DFT results

GeSe8SiSn2, nanosheet, +4.8% biaxial strain in its plane by PBE -> E_vac − E_CBM 5.89 eV
2H-GaP by PBEsol -> electron band mass 0.18 m_e; vs experiment: GaP (F-43m): electron mass = 0.254 m_e
orthorhombic AlAs2Ga2P [Imm2], +1% biaxial strain in the (001) plane by PBE -> min. optical phonon freq. at Γ (imag. as negative) 76.26 1/cm
trigonal Cu2HfMgSe4 [P-3m1] by MACE-MPA-0 (machine-learned potential) -> ΔHf -0.62 eV atom⁻¹
O4TiV, nanosheet, -0.8% biaxial strain in its plane by PBEsol -> vacuum work function 6.23 eV
tetragonal Ga6LaPd [P4/mmm], -3.6% biaxial strain in the (110) plane by PBE -> theoretical band gap 0.00 eV
monoclinic NiPdSi2 [P21/m] by WC -> DOS near EF (about ±0.2 eV) 0.326 states/eV per atom
phoenicochroite (CrO5Pb2), -0.8% uniaxial strain along [100] by r2SCAN -> energy difference ΔE with respect to the unstrained lattice 0.233 meV per atom, uniaxial stress (+ tensile, − compressive) -0.572 GPa
4H-ZnS [P63mc] by PBE -> ΔHf -0.80 eV atom⁻¹; vs experiment: ZnS (phase not stated): formation enthalpy = -205.98 kJ/mol (298.15 K)
trigonal AlIn2PbSr2 [P3m1], +1.2% uniaxial strain along [1-100] by PBE (remark: doubtful) -> unit cell dimension c 8.497 Å
tetragonal P2Sc3 [P4/m], -0.5% biaxial strain in the (001) plane by SevenNet-l3i5 (machine-learned potential) -> energy difference ΔE with respect to the unstrained lattice 0.496 meV per atom, ⟨σ∥⟩ (tension positive) -0.845 GPa
trigonal C3PbSi2 [P3m1], at 3 GPa by PET-OMat-S (machine-learned potential) -> cell volume per atom 12.7 A^3/atom